At the DFT-r2SCAN level, N on O's site next to Si on In's site in bixbyite In2O3 (Ia-3) (charge +3, C1 symmetry, local vibrational mode: the 2nd highest of 6, shared by the defect's N and Si) (remark: its lab check passed, but had no case like this) shows a harmonic ¹⁴N → ¹⁵N isotope shift for the defect N atom of -12.1 cm-1 and a ²⁸Si→³⁰Si isotope shift of the harmonic frequency for the defect's Si atom of -10.8 cm-1.